Simulation summary

Calculations on the (1 1 0) facet of tetragonal YZrCo2 (P4/mmm) (6.8-Å-thick slab) with LDA (remark: doubtful) yield a net spin moment of 0.00 μB per atom. With PBEsol, we obtain for a Pd(Cu) center (next to 4 Ag and 8 Cu) in monoclinic AgCu3 (C2/m) (doped with 3.7% palladium) a DOS near E_F (about ±0.4 eV) of 0.300 states/eV per atom. With PBEsol, we obtain for the (10-10) facet of hexagonal MnCoGe (P6_3/mmc) (13.9-Å-thick slab) a theoretical band gap of 0.00 eV. Calculations on the (0 1 0) facet of beta-UCdO4 (14.1-Å-thick slab) with SOGGA yield a theoretical band gap of 2.03 eV. Calculations on a Ta(Ti) center in rhombohedral ordered PbZr0.5Ti0.5O3 (R3m) (site fraction 1/4) with r2SCAN+rVV10+SOC yield a ΔE_sub of 1.31 eV. With HSE06, we obtain for the (110) surface of CaBi (P4/mmm) (5.2 Å film) a DOS near E_F (about ±0.2 eV) of 0.863 states/eV per atom. With r2SCAN, we obtain for a V(P)[0] center (next to 4 In) in triclinic ordered In0.8Al0.2P0.4Sb0.6 (P1) (30-atom supercell, referenced to the pure elements) a formation energy of 2.30 eV. With HSE06, we obtain for an In(i)[0] center in triclinic In3Ga3AlSb7 (P1) (supercell size: 28 atoms) a theoretical largest gap near E_F of 0.753 eV and a theoretical energy gap between occupied and unoccupied states of 0.000 eV. With r2SCAN, we obtain for tetragonal Ti2CoPd (P4/mmm) an a of 2.893 angstrom, a c lattice constant of 6.888 angstrom, a crystallographic density D_x of 7.519 g/cm^3, an average distance from each atom to its closest neighbor of 2.625 angstrom and a shortest interatomic distance of 2.574 angstrom. With LDA+SOC, we obtain for monoclinic Fe2Pd8Pt (C2/m) a net spin moment of 0.82 μB per atom. With PBEsol, we obtain for MnCo3Al4 (P4/mmm) a DOS near E_F (about ±0.4 eV) of 0.525 states/eV per atom, an electron spin polarization in an energy window around E_F of -17.40 % and a largest local magnetic moment (spin contribution) of 1.933 μB. With HISS, we obtain for monoclinic LaTaO4 (P21/c) a theoretical largest gap near E_F of 5.935 eV and a theoretical energy gap between occupied and unoccupied states of 5.935 eV. With PET-OMat-S (machine-learned potential), we obtain for trigonal LaScCu2Ni2 (P-3m1) a bulk modulus B of 85 GPa. Calculations on a Sb(Hf) center (4-fold site) in monoclinic ordered Hf0.5Zr0.5S1.5Te0.5 (P2/m) (site fraction 1/4) with r2SCAN+D3(BJ) yield a ΔE_sub of 4.33 eV. With r2SCAN, we obtain for the (311) surface of L12 TiCo3 (Pm-3m) (4.3 Å film) (remark: doubtful) a surface energy of 2.52 J m-2. Calculations on monoclinic Cd6Te4SSe (Cm) with r2SCAN yield a cell volume per atom of 32.4 Å3/atom. With r2SCAN, we obtain for a Mg(In) center (next to 2 As and 2 P) in tetragonal In3PAsSb (P-4m2) (site fraction 1/12) a ΔE_sub of -0.03 eV. With r2SCAN+D3(BJ), we obtain for a neutral Cu interstitial in Rb2PdN2O4Cl2 (Cmce) (44-atom cell, from the pure elements) a formation energy of 1.97 eV. Calculations on the (001) surface of YCo4Sn2Ge4 (I-42m) (8.3 Å film) with SevenNet-l3i5 (machine-learned potential) yield a surface energy of 0.77 J m-2. Calculations on the (110) surface of YbBr2 (Pbcn) (10.1 Å film) with HSE06 yield a surface energy of 0.17 J m-2. With PET-OMat-S+D3(BJ) (machine-learned potential), we obtain for orthorhombic Li3TaNb2Co3Al3 (Imm2) a cell volume per atom of 12.7 Å3/atom. With HSE06, we obtain for a B(i)[0] center in monoclinic ScAl2B3N6 (Cm) (supercell size: 36 atoms) a theoretical largest gap near E_F of 1.485 eV and a theoretical energy gap between occupied and unoccupied states of 0.000 eV. With MACE-MPA-0 (machine-learned potential), we obtain for a Pt(Mo) center in tetragonal TaMoN (P4/nmm) (site fraction 1/8) a ΔE_sub of 0.75 eV. With r2SCAN+D3(BJ)-ATM, we obtain for a N(i)[0] center in orthorhombic Hf3N2O3 (Cmc2_1) (32-atom supercell, referenced to the pure elements) (remark: doubtful: it includes the strain energy of another functional's geometry) a formation energy of 1.54 eV. Calculations on monoclinic RbTl2ClBr2 (Cm) with PBEsol yield a theoretical band gap of 2.62 eV. With PBEsol, we obtain for the (0 1 0) facet of monoclinic CoCu2Al4 (Cm) (5.5-Å-thick slab) an average distance from each atom to its closest neighbor of 2.419 angstrom, an extent of the slab's atomic coordinates along the surface normal of 4.200 angstrom and a shortest interatomic distance of 2.325 angstrom. With MS-B86bl, we obtain for Cs3KH4S2Se2 (P1) a hole effective mass (harmonic mean over directions) of 1.643 m_0 and an energy of mixing ΔE_mix (reference states: Cs2H2SSe and K2H2SSe, both in space group P-1) of 7.716 meV/atom. Calculations on monoclinic InAl2N3 (Cc) with PBEsol yield a theoretical band gap of 2.00 eV. With r2SCAN+SOC, we obtain for hexagonal Gd2O3 (P-3m1) (remark: doubtful) a largest local magnetic moment (spin contribution) of 6.729 μB and a max. abs. orbital moment on a single atom of 0.005 μB. Calculations on orthorhombic Sc3P (Pnma) with r2SCAN yield an a of 6.788 angstrom, a lattice constant b of 8.437 angstrom and a c lattice constant of 5.766 angstrom. Calculations on monoclinic CdSn2O2Br2 (C2/m) with rVV10 (remark: without LO-TO splitting) yield a highest phonon wavenumber at q = 0 (without LO–TO splitting) of 410 1/cm. With PBEsol, we obtain for the (010) surface of La4Br5Cl (C2/m) (4.0 Å film) a theoretical band gap of 0.19 eV.